Computed values

[r2SCAN+rVV10] Cd2HgF6 (space group Immm, no. 71), (051) slab: surface energy = 0.65 J/m²
[DFT (r2SCAN)] ordered NiGe0.5Si0.5 (space group P21/m, no. 11), (001) slab, NM calculation: surface energy = 1.43 J/m²